Calculated properties

| Formula | Functional | Remark | Result | lab value |
|---|---|---|---|---|
| Sb2Te3 (0001) (R-3m)/BaSiO3 (001) (P2_12_12_1) | r2SCAN+rVV10 with HSE06 band edges | - | valence band offset (Sb2Te3 relative to BaSiO3) 1.91 eV; conduction band offset (Sb2Te3 relative to BaSiO3) -4.34 eV | - |
| SnO2 (101) (P4_2/mnm)/KBrO3 (11-20) (R3m) | r2SCAN+rVV10 with HSE06 band edges | - | valence band offset (SnO2 relative to KBrO3) 0.191 eV; conduction band offset (SnO2 relative to KBrO3) -1.74 eV | - |
| TaO2 (110) (P4_2/mnm)/Li3P (0001) (P6_3/mmc) stack | r2SCAN+rVV10 | this method failed a lab check: work of separation | ideal work of separation (W_sep) 1.25 J/m2 | - |
| ZrSSe/PtTeS heterobilayer | r2SCAN+rVV10 with HSE06 band edges | this method failed a lab check: barrier for holes | valence band offset (PtTeS relative to ZrSSe) -0.127 eV | - |
| NaAlF4 (010) (Cmcm)/C (100) (Fd-3m), fit 2 | r2SCAN+rVV10 with HSE06 band edges | - | valence band offset (NaAlF4 relative to C) -3.70 eV; conduction band offset (NaAlF4 relative to C) 0.284 eV | - |
| GeTe (11-20) (R3m)/B4C (010) (Cm) | r2SCAN+rVV10 with HSE06 band edges | - | valence band offset (GeTe relative to B4C) 1.61 eV; conduction band offset (GeTe relative to B4C) -1.47 eV | - |
| PtSe2 (0001) (P-3m1) on Cu2GeS3 (010) (Cc) | r2SCAN+rVV10 with HSE06 band edges | this method failed a lab check: a barrier's change between two metals on one substrate | n-type Schottky barrier height 0.412 eV; p-type Schottky barrier height 0.818 eV | - |
| CuAu3 (100) (Pm-3m) on BiOF (001) (P4/nmm) | r2SCAN+rVV10 with HSE06 band edges | this method failed a lab check: a barrier's change between two metals on one substrate | n-type Schottky barrier height 1.07 eV; p-type Schottky barrier height 3.14 eV | - |
| LaMg3 (111) (Fm-3m)/InSe (0001) (P-6m2) stack | r2SCAN+rVV10 | - | minimum atom–atom distance between film and substrate 2.45 Å | - |
| CdSe/HgCdSe (Hg content 56.25%) interface, coherently strained to (001)-oriented GaSb | HSE06 + SOC | - | conduction band offset (Hg0.5625Cd0.4375Se relative to CdSe) -0.670 eV; valence band offset (CdSe relative to Hg0.5625Cd0.4375Se) -0.318 eV; calculated Eg(CdSe) 1.39 eV; calculated Eg(Hg0.5625Cd0.4375Se) 0.401 eV | - |
| R-3m GaGeTe(0001) on P-3m1 Ge2Sb2Te5(0001) | r2SCAN+rVV10 | - | ideal work of separation (W_sep) 0.283 J/m2; minimum atom–atom distance between film and substrate 4.02 Å; interfacial dipole energy -0.00680 eV | - |
| Pb2ZrTiO6 (110) (I4mm) [perovskite (100)]/Sr3Sn2O7 (100) (Cmcm) | r2SCAN+rVV10 with HSE06 band edges | - | valence band offset (Pb2ZrTiO6 relative to Sr3Sn2O7) 0.919 eV | - |
| R-3m RbTmS2(0001) on I-42d AgGaSe2(101) | r2SCAN+rVV10 | - | ideal work of separation (W_sep) 0.225 J/m2; minimum atom–atom distance between film and substrate 3.35 Å; interfacial dipole energy -2.60 eV | - |
| Ca2SiO4 (100) (Pnma)/BaTiO3 (110) (P4mm) stack | r2SCAN+rVV10 | - | ideal work of separation (W_sep) 1.31 J/m2; minimum atom–atom distance between film and substrate 1.96 Å; interfacial dipole energy -1.17 eV | - |
| La2Hf2O7 (110) (Fd-3m)/Si (110) (Fd-3m) | r2SCAN+rVV10 with HSE06 band edges | - | valence band offset (La2Hf2O7 relative to Si) -3.13 eV; conduction band offset (La2Hf2O7 relative to Si) 1.65 eV | the interface of Si with La2Hf2O7: valence band offset 2.4 eV (Si's edge is the higher, film, internal photoemission), conduction band offset 2.1 eV (in size, film, internal photoemission) |
| Sb2Te (0001) (P-3m1) on InAs (111)A (F-43m) | r2SCAN+rVV10 with HSE06 band edges | this method failed a lab check: a barrier's change between two metals on one substrate | n-type Schottky barrier height 0.121 eV; p-type Schottky barrier height 0.170 eV | - |
| Y2O3 (110) (Ia-3)/SiC (110) (F-43m) | r2SCAN+rVV10 with HSE06 band edges | - | valence band offset (Y2O3 relative to SiC) -2.16 eV; conduction band offset (Y2O3 relative to SiC) 1.30 eV | - |
| Fm-3m Pd(111) on P-3m1 SrMg2Sb2(0001) | r2SCAN+rVV10 | this method failed a lab check: work of separation | ideal work of separation (W_sep) 2.23 J/m2 | - |
| Au (110) (Fm-3m)/BaPdS2 (110) (Cmcm) stack | r2SCAN+rVV10 | - | minimum atom–atom distance between film and substrate 2.45 Å; interfacial dipole energy 2.02 eV | - |
| MoP (0001) (P-6m2)/CaNb2O6 (100) (Pbcn) stack | r2SCAN+rVV10 | this method failed a lab check: work of separation | ideal work of separation (W_sep) 1.30 J/m2 | - |
| Co3Be gate electrode on amorphous ZrO2 | r2SCAN with HSE06 band edges | a learned potential made the glass; doubtful | p-type Schottky barrier height 3.72 eV | - |
| MgF2 (100) (P4_2/mnm)/ZnWO4 (010) (P2/c) stack | r2SCAN+rVV10 | - | ideal work of separation (W_sep) 0.387 J/m2; minimum atom–atom distance between film and substrate 2.09 Å; interfacial dipole energy 0.444 eV | - |
| InSe (0001) (P6_3/mmc)/GeS (001) (Pnma) | r2SCAN+rVV10 with HSE06 band edges | - | valence band offset (InSe relative to GeS) -0.631 eV; conduction band offset (InSe relative to GeS) -1.20 eV | - |
| K0.5Na0.5TaO3/KNbO3 interface, coherently strained to (001)-oriented K0.5Na0.5TaO3 | a dielectric-dependent hybrid + SOC | this method failed a lab check: barrier for electrons | conduction band offset (KNbO3 relative to K0.5Na0.5TaO3) -0.802 eV | - |